Simulation summary

PBE0-D3(BJ) gives the gas-phase reaction RuCp(SiH3)(CO)2 → RuCp(CO)2 + SiH3 a Ru-Si bond distance to the departing ligand in the reactant complex of 2.386 Å, a sum of Wiberg-Mayer bond orders to the leaving ligand of 0.69, a relaxed bond stiffness (inverse compliance) of the bond being cleaved of 170 N/m, a total Bader charge of the departing ligand in the reactant complex of 0.24 e and an electronic dissociation energy to unrelaxed fragments of 316 kJ/mol.